First-principles data

## EtI adsorbed on α-cristobalite SiO2(101) with 4.9 single silanols per nm², intact molecule, surface coverage 0.61 nm^-2
r2SCAN+rVV10 results
remark: this method missed its lab check
binding energy to the surface (negative if bound): -0.51 eV